Simulation summary

We ran HSE06 on r2SCAN geometries on a Ga atom (bonded to 4 O at 1.81 to 1.95 Å) in amorphous InGaZnO4 (cooled at 3 K/ps) (defect-free, quenched sample 3) (remark: such values missed their lab check; a learned potential made the glass) and found that its quadrupole coupling C_Q of ⁷¹Ga is 17.8 MHz.
We ran r2SCAN + Boltzmann transport with electron-phonon scattering on B33 ZrAl (axes a < c < b) (remark: this method missed its lab check) and found that its phonon-limited resistivity at 295 K (along a) is 18.1 μΩ cm, its phonon-limited resistivity at 295 K (along b) is 46.3 μΩ cm, its phonon-limited resistivity at 295 K (along c) is 39.7 μΩ cm, its phonon-limited resistivity at 295 K (from the conductivity's mean over directions) is 29.4 μΩ cm and its electron mean free path at 295 K, as ρλ over the phonon-limited resistivity is 4.70 nm.
We ran DFT-HSE06 on an O vacancy in amorphous In-Ga-Zn oxide (In:Ga:Zn = 1:3:2) (mean over 3 sites with 1 In + 1 Ga + 1 Zn around the O site) (remark: a learned potential made the glass; probably too shallow; leaves out levels buried in the valence band) and found that its filled Kohn-Sham defect level relative to the conduction band minimum (charge 0) is -1.75 eV.
When the reaction Al(CH3)F* → AlF* + CH3* on Mo(321) is calculated with harmonic transition-state theory on r2SCAN+rVV10//rev-vdW-DF2 (remark: the same calculation in rev-vdW-DF2 missed its lab check on barriers), the log10 of the forward rate constant in s⁻¹ (200 °C) is 12.2, the log10 of the forward rate constant in s⁻¹ (300 °C) is 12.3, the log10 of the forward rate constant in s⁻¹ (400 °C) is 12.3 and the log10 of the backward rate constant in s⁻¹ (300 °C, per site at unit coverages) is 6.6.
We ran ωB97M-V/C-PCM//B3LYP-D4 on the acetic acid attack in water that cleaves the Si–O bond of a Si(OSiH3)3-OH cluster used to model SiO2 (3 further explicit waters, etchant at 1 mol/L, associative path) (remark: this method missed its lab check) and found that its Gibbs energy barrier at 25 °C (largest rise from the reactants or any minimum reached first) is 66.1 kJ/mol and its log10 of the Eyring rate per bond in s⁻¹ (25 °C, 1 mol/L of etchant) is 1.2.
We ran ωB97M-V//ωB97X-D3(BJ) on the gas-phase dissociative ionization e⁻ + SiPhCl3 → SiCl3⁺ + Ph + 2 e⁻ (remark: not checked against measurements) and found that its thermochemical threshold energy at 0 K is 12.20 eV.
We ran HSE06 on r2SCAN geometries on an O atom (bonded to 2 In and 1 Ga; 3.07 Å from the defect) at interstitial H (charge -1; as H on metal; nearest metals Ga at 1.7 Å, In at 2.0 Å, In at 2.7 Å, Ga at 3.0 Å and In at 3.6 Å) in amorphous In-Ga oxide (In:Ga = 1:1) (remark: such values missed their lab check; a learned potential made the glass; usually not the lowest form at this charge) and found that its quadrupole coupling C_Q of ¹⁷O is 4.36 MHz.
When the reaction HCHO* → HCO* + H* on Ru(0001) is calculated with r2SCAN+rVV10//rev-vdW-DF2 (remark: the same calculation in rev-vdW-DF2 missed its lab check), the activation barrier from the adsorbed reactant is 0.10 eV and the energy of the transition state relative to the gas-phase reactant is -1.51 eV.
When Cp adsorbed on Al-terminated Al3Ti(110) is calculated with r2SCAN+rVV10//rev-vdW-DF2 (remark: the same calculation in rev-vdW-DF2 missed its lab check), the formation energy (against CH4(g) and H2(g)) is 5.94 eV.
We ran transition-state theory on ωB97M-V//r2SCAN+rVV10 with a CCSD(T) cluster correction on the reaction O-GaEt2* + H2O → O-GaEt(OH)* + C2H6 (co-reactant's ligand exchange; following O-H* + GaEt3 → O-GaEt2* + C2H6; the grafted Ga is bonded to one O and one OH of the surface) on silanol-terminated SiO2(101) in the α-cristobalite structure, α_OH = 4.9 OH/nm² (single silanols only) (1.63 nm² cell) (remark: r2SCAN+rVV10 missed its lab check on barriers) and found that its log10 of the rate of crossing the barrier in s⁻¹ (from the gas at 1 Torr, per free site, 200 °C) is -3.9, its log10 of the rate of crossing the barrier in s⁻¹ (from the gas at 1 Torr, per free site, 300 °C) is -3.0, its log10 of the rate of crossing the barrier in s⁻¹ (from the gas at 1 Torr, per free site, 400 °C) is -2.3, its log10 of the rate constant of crossing the barrier in s⁻¹ (from the adsorbed state, 100 °C) is -5.3, its log10 of the rate constant of crossing the barrier in s⁻¹ (from the adsorbed state, 200 °C) is -1.7 and its log10 of the rate constant of crossing the barrier in s⁻¹ (from the adsorbed state, 300 °C) is 0.6.
When the gas-phase dissociative ionization e⁻ + i-C4H10 → iPr + CH3⁺ + 2 e⁻ (parent molecule: isobutane) is calculated with B2GP-PLYP-D3(BJ)//ωB97X-D3(BJ) (remark: this method's mean absolute error is over its lab check's limit), the thermochemical threshold energy at 0 K is 13.35 eV.
We ran a collision-limit estimate on CCSD(T)//PBE0-D3(BJ) on the gas-phase reaction ZnH(NH2) → Zn(NH2) + H (remark: not checked against measurements) and found that its log10 of an upper bound on the high-pressure rate constant in s⁻¹ (200 °C) is -22.2, its log10 of an upper bound on the high-pressure rate constant in s⁻¹ (300 °C) is -15.4 and its log10 of an upper bound on the high-pressure rate constant in s⁻¹ (400 °C) is -10.7.
When the gas-phase dissociative ionization e⁻ + ZnCl(NiPr2) → Zn(NiPr2)⁺ + Cl + 2 e⁻ is calculated with PBE0-D3(BJ)//ωB97X-D3(BJ) (remark: not checked against measurements; a ground state's spin is unsure), the thermochemical threshold energy at 0 K is 11.44 eV.
We ran HSE06 on r2SCAN geometries on a Ga atom (neighbours O at 1.86, 1.87, 1.91 and 1.92 Å; nearest metal Ga at 2.78 Å; 1.9 Å from the defect) at an O vacancy (charge +1; the missing O was bonded to 3 Ga; nearest metals Ga at 1.7 Å, Ga at 1.9 Å, Ga at 2.1 Å, Ga at 3.0 Å and Ga at 3.5 Å) in amorphous Ga2O3 (remark: a learned potential made the glass; this form is never the stable one in HSE06) and found that its net s spin on the atom (in its PAW sphere) is 0.016 electrons, its net p spin on the atom (in its PAW sphere) is 0.020 electrons and its net d spin on the atom (in its PAW sphere) is 0.011 electrons.
When an ordered monolayer of the thiol C12H23F3S (R-SH → RS* + ½ H2, R = 12,12,12-trifluorododecyl) on bare Cu(111) (3.04 molecules per nm², 1 per cell) is calculated with optB88-vdW on rev-vdW-DF2 geometries (remark: not checked against measurements; without the metal adatoms that real thiolates bind), the reaction energy per molecule (from the uncoated surface and the gas, negative if favourable) is -2.54 eV.
We ran DFT-r2SCAN on C on Si's site in 4H-SiC [P63mc] (4H polytype, charge 0, C3v symmetry, local vibrational mode: the 2nd highest of 3, 2-fold degenerate, in a phonon gap) (remark: its lab check passed, but had no case like this) and found that its harmonic wavenumber is 689 cm-1, its harmonic wavenumber (from the fewer displacements used to compare functionals) is 692 cm-1 and its harmonic wavenumber (¹³C in place of ¹²C at the defect's C) is 685 cm-1.